Simulation summary

| Compound | System | Method | Remark | Thermochemical threshold energy at 0 K [eV] |
|---|---|---|---|---|
| gas-phase ion-pair formation e⁻ + Nb(O)Me3 → Nb(O)Me2⁺ + CH3⁻ + e⁻ | - | ωB97M-V//ωB97X-D3(BJ) | not checked against measurements | 10.41 |
| gas-phase dissociative electron attachment e⁻ + BaMe2 → BaMe⁻ + CH3 | - | r2SCAN-D4//ωB97X-D3(BJ) | not checked against measurements | 1.26 |
| gas-phase reaction of Si(OH) with a free electron to produce Si and the OH⁻ anion | - | ωB97M-V//ωB97X-D3(BJ) | not checked against measurements | 3.39 |
| gas-phase ion-pair formation e⁻ + FeCpH → FeCp⁺ + H⁻ + e⁻ | - | ωB97M-V//ωB97X-D3(BJ) | not checked against measurements | 9.01 |
| gas-phase dissociative ionization e⁻ + Ru(CO)3(PMe3) → Ru(CO)3⁺ + PMe3 + 2 e⁻ | - | B2GP-PLYP-D3(BJ)//ωB97X-D3(BJ) | not checked against measurements | 10.23 |
| gas-phase ion-pair formation e⁻ + GaH2(OMe) → GaH(OMe)⁺ + H⁻ + e⁻ | - | PBE0-D3(BJ)//ωB97X-D3(BJ) | not checked against measurements | 9.76 |
| process CH2Br(g) + e⁻ → CH2(g) + Br⁺(g) + 2e⁻ | - | B2GP-PLYP-D3(BJ)//ωB97X-D3(BJ) | not checked against measurements | 15.00 |
| non-resonant production of the fragment ion pair Mo⁻ + C6H6⁺ by electron impact on gaseous Mo(C6H6) | - | B2GP-PLYP-D3(BJ)//ωB97X-D3(BJ) | not checked against measurements | 10.13 |
| gas-phase dissociative ionization e⁻ + Ta(tBu)Cl4 → TaCl4⁺ + tBu + 2 e⁻ | - | r2SCAN-D4//ωB97X-D3(BJ) | not checked against measurements | 8.75 |
| loss of F⁻ from SiFCl2I on gas-phase electron attachment to leave neutral SiCl2I | - | r2SCAN-D4//ωB97X-D3(BJ) | not checked against measurements | 2.98 |
| electron-attachment-induced fragmentation of vapor-phase YH2 into YH⁻ and neutral H | - | PBE0-D3(BJ)//ωB97X-D3(BJ) | not checked against measurements | 2.22 |
| ZrH2⁺ + H + 2e⁻ channel in electron ionization of gaseous ZrH3 | - | ωB97M-V//ωB97X-D3(BJ) | not checked against measurements | 9.99 |
| gas-phase dissociative ionization e⁻ + BHEt2 → BHEt + C2H5⁺ + 2 e⁻ | - | r2SCAN-D4//ωB97X-D3(BJ) | not checked against measurements | 12.23 |
| gas-phase dissociative electron attachment e⁻ + TiCp(NH2)3 → Ti(NH2)3 + Cp⁻ | - | B2GP-PLYP-D3(BJ)//ωB97X-D3(BJ) | not checked against measurements | 1.74 |
| the gas-phase dissociative ionization e⁻ + SiEt3Cl → SiEt2Cl⁺ + C2H5 + 2 e⁻ | - | r2SCAN-D4//ωB97X-D3(BJ) | not checked against measurements | 10.04 |
| gas-phase dissociative electron attachment e⁻ + tBuCOOH → (CH3)2CC(O)OH⁻ + CH3 | parent molecule: pivalic acid | B2GP-PLYP-D3(BJ)//ωB97X-D3(BJ) | not checked against measurements | 1.91 |